DFT results

Cu3Ni2Co2 (Imm2, orthorhombic) by HSE06 → net magnetic moment μ 0.75 μB/atom
U2N3 (P-3m1) by r2SCAN+SOC → net magnetic moment μ 0.55 μB/atom
InFe6Si (R-3m, rhombohedral), fixed Fe6AlSi cell by LDA → net magnetic moment μ 1.36 μB/atom
Ni2Co3Ru5 (Amm2), Amm2 order with 50% unlike pairs by PBEsol → net magnetic moment μ 0.18 μB/atom